crystal  symmetry  method  volume [Å³ per atom]
AgCu2Sb  P3m1  PBE  17.7